## clinopyroxene CoSrGe2O6, (010) facet
the study of adsorption in HSE06 (starting from r2SCAN's structures) results
HSE06 adsorption energy of CO: 0.09 eV
HSE06 adsorption energy of H2O: -0.62 eV
HSE06-calculated ΔΔE_ads(CO − H2O): 0.71 eV

## hexagonal InSc2N in #194, (0001) facet
the study of adsorption in HSE06 (starting from r2SCAN's structures) results
HSE06 adsorption energy of CO: -2.89 eV